Simulation summary

MnN₂S₂ [P1̄, no. 2] by r²SCAN+rVV10 → hole density of states mass 1.6 m_e, effective density of valence states at 300 K 4.8e+19 per cm³, distance to the next valence band of its spin 0.02 eV
LiHF [Fmmm, no. 69] by r²SCAN+rVV10 → hole density of states mass 16 m_e, effective density of valence states at 300 K 1.6e+21 per cm³, distance to the next valence band 0.00 eV
SnGeCl4 [C2/m] by r²SCAN+rVV10 → hole density of states mass 8.6 m_e, effective density of valence states at 300 K 6.3e+20 per cm³, distance to the next valence band 0.14 eV
rhodium(III) iodide (RhI₃) [C2/m, no. 12] by r²SCAN+rVV10 → hole density of states mass 4.4 m_e, effective density of valence states at 300 K 2.3e+20 per cm³, distance to the next valence band 0.00 eV
C₁₄H₁₂CdN₄O₅S₂ [C2/c, no. 15] by r²SCAN+rVV10 → hole density of states mass 14 m_e, effective density of valence states at 300 K 1.3e+21 per cm³, distance to the next valence band 0.00 eV
CaSb₂F₁₂ [P1̄, no. 2] by r²SCAN+rVV10 → hole density of states mass 34 m_e, effective density of valence states at 300 K 5e+21 per cm³, distance to the next valence band 0.00 eV
Ni(AsF6)2 [P-1] by r²SCAN+U+rVV10 → hole density of states mass 15 m_e, effective density of valence states at 300 K 1.4e+21 per cm³, distance to the next valence band of its spin 0.04 eV
Hg₃ZrSe₂Cl₆ [P2₁/c, no. 14] by r²SCAN+rVV10 → hole density of states mass 4.0 m_e, effective density of valence states at 300 K 2e+20 per cm³, distance to the next valence band 0.00 eV
ZrSe₂S [P2₁/m, no. 11] by r²SCAN+rVV10 → hole density of states mass 3.8 m_e, effective density of valence states at 300 K 1.9e+20 per cm³, distance to the next valence band 0.01 eV
AuSeO₃ [P1̄, no. 2] by r²SCAN+rVV10 → hole density of states mass 2.1 m_e, effective density of valence states at 300 K 7.6e+19 per cm³, distance to the next valence band 0.89 eV
PaS2Cl [Cmcm] by r²SCAN+rVV10 → hole density of states mass 0.61 m_e, effective density of valence states at 300 K 1.2e+19 per cm³, distance to the next valence band 1.24 eV
SrGe₅Br₁₂ [C2/m, no. 12] by r²SCAN+rVV10 → hole density of states mass 6.6 m_e, effective density of valence states at 300 K 4.3e+20 per cm³, distance to the next valence band 0.01 eV